Simulation summary

We ran r²SCAN+U+rVV10 shifted to the HSE06 gap on Rb2SrMnI6 in R-3 and found that its direct-transition absorption onset at α = 1 × 10⁴ cm⁻¹ is 4.45 eV, its computed energy difference ΔE (absorption onset minus band gap) is 0.10 eV, its direct-transition absorption onset at α = 10 × 10⁴ cm⁻¹ is 4.65 eV, its coefficient of direct absorption for 589 nm light is 0.00 per μm and its ideal PCE at 0.5 μm absorber thickness (direct transitions only) is 0.0 %. We ran r²SCAN+U shifted to the HSE06 gap on CsSnMoF6 in Imma and found that its direct-transition absorption onset at α = 1 × 10⁴ cm⁻¹ is 3.94 eV, its computed energy difference ΔE (absorption onset minus band gap) is 0.55 eV, its direct-transition absorption onset at α = 10 × 10⁴ cm⁻¹ is 4.46 eV, its coefficient of direct absorption for 589 nm light is 0.00 per μm and its ideal PCE at 0.5 μm absorber thickness (direct transitions only) is 0.3 %.